We ran r²SCAN on Ti2MoPd intermetallic [Fm-3m] and found that its formation energy is -0.41 eV/atom.